Calculated properties

1. In on P's site near the interface of Al2O3 on In-terminated InP(001), 1.1 Å into the InP from interface 2, the lower cation-terminated (001) face of InP against Al2O3, at a site bonded to 4 In: HISS (remark: one site in one model; one charge is only metastable; includes a wider rearrangement of the stack; the same calculation in HSE06 missed its lab check) Fermi level position above the InP VBM where the stable charge state changes between -1 and -2 1.74 eV